Calculated properties

Crystal, Symmetry, System, Functional, Remark, Result
4H-SiC, P63mc, "Sb on C's site, 4H polytype, hexagonal (h) C site, neutral, 1 unpaired electron, 1e20 defects/cm³", r2SCAN + T-matrix and Boltzmann transport, this method missed its lab check; leaves out scattering by the defect's spin or reorientation, "average phonon-defect relaxation rate 1/τ at 2 THz, force-constant change only 0.10 ns⁻¹; average phonon-defect relaxation rate 1/τ at 3 THz, force-constant change only 0.55 ns⁻¹; average phonon-defect relaxation rate 1/τ at 4 THz, force-constant change only 2.0 ns⁻¹; average phonon-defect relaxation rate 1/τ at 6 THz, force-constant change only 22 ns⁻¹; average phonon-defect relaxation rate 1/τ at 8 THz, force-constant change only 140 ns⁻¹; average phonon-defect relaxation rate 1/τ at 12 THz, force-constant change only 96 ns⁻¹"
monoclinic Ga2O3, -, "Sn_Ga center, Ga_oct site, charge state +1, n_def = 1 × 10²⁰ cm⁻³, scattering by free carriers not included", PBEsol (partly with r2SCAN force constants) + T-matrix and Boltzmann transport, the same calculation in r2SCAN missed its lab check on dopants that give free carriers; the defect's scattering is probably a little low; the longest shear waves are probably too slow, "average phonon-defect relaxation rate 1/τ at 1 THz, force-constant change only 0.050 ns⁻¹"